Calculated properties

monoclinic FeCuF<sub>6</sub> (P2<sub>1</sub>/c, monoclinic) by r²SCAN => volume 12 Å³ per atom
tetragonal ScThSi (P4/nmm, tetragonal) by r²SCAN => formation energy from the elements -0.6 eV per atom
monoclinic Cm<sub>3</sub>O<sub>2</sub>Cl<sub>5</sub> (P2<sub>1</sub>/m, monoclinic) by r2SCAN+rVV10 => theoretical density 7.77 g/cm³, energy relative to competing phases 55 meV atom⁻¹, E<sub>coh</sub> per atom 5.47 eV per atom
hexagonal Cs<sub>3</sub>BO<sub>3</sub> (P6<sub>3</sub>/m, hexagonal) by DD-RSH-CAM with spin-orbit coupling => calculated energy gap 5.2 eV
Na2CoGaO4 (R-3m) by r2SCAN+U => volume 10 Å³ per atom
hexagonal Pd<sub>9</sub>Ca<sub>2</sub>B<sub>6</sub> (P6/mmm, hexagonal) by GGA-PBE => volume 15 Å³ per atom
orthorhombic UBC (Cmcm, orthorhombic) by r²SCAN => max. atomic moment 0.96 Bohr magnetons, spontaneous magnetization 0.00 T, spin polarization ratio at the Fermi energy (absolute value) 0.0 %, E(lowest non-FM order) − E(FM) -23 meV per magnetic atom
tetragonal HfNiN<sub>2</sub> (I4<sub>1</sub>/amd, tetragonal) by r²SCAN => formation energy from the elements -1.0 eV per atom
TlLuF4 (Cmcm) by HSE => net magnetization 0.0 Bohr magnetons per atom
tetragonal Be<sub>4</sub>Pt<sub>4</sub>Y (P4<sub>2</sub>/nmc, tetragonal) by r²SCAN => theoretical density 12.24 g/cm³, energy relative to competing phases 74 meV atom⁻¹, E<sub>coh</sub> per atom 5.52 eV per atom, DOS at the Fermi level 0.38 per eV per atom
hexagonal TaTi<sub>2</sub>C<sub>2</sub> (P6<sub>3</sub>/mmc, hexagonal) by r²SCAN => theoretical density 8.07 g/cm³, E<sub>coh</sub> per atom 7.29 eV per atom, DOS at the Fermi level 0.34 per eV per atom
EuCd (Pm-3m) by r²SCAN => net magnetization 0.0 Bohr magnetons per atom
tetragonal Al<sub>4</sub>Pd<sub>8</sub>Ca (I4/mmm, tetragonal) by GGA-PBE => theoretical density 7.95 g/cm³, energy relative to competing phases 57 meV atom⁻¹, E<sub>coh</sub> per atom 4.25 eV per atom, DOS at the Fermi level 0.33 per eV per atom
cubic TiAlCsO<sub>4</sub> (F-43m, cubic) by HSE => formation energy from the elements -3.0 eV per atom
monoclinic WMnNdO<sub>6</sub> (P2<sub>1</sub>, monoclinic) by r2SCAN+U => theoretical density 6.92 g/cm³, energy relative to competing phases 58 meV atom⁻¹
rhombohedral Ti<sub>3</sub>B<sub>2</sub>N<sub>2</sub> (R-3m, rhombohedral) by GGA-PBE => bulk modulus 265 GPa